Simulation summary

Task: estimate the r²SCAN+rVV10 result for boron-doped Hf0.5Zr0.5O2 in the polar Pca2_1 phase, B on 12.5% of cation sites with compensating V_O on 3.12% of O sites (stress-free, one quasi-random Hf14Zr14B4O62 cell, lowest unconstrained path found for polarization reversal in 32 formula units) (remark: not checked against measurements).
Answer: barrier height for polarization switching 64.7 meV per formula unit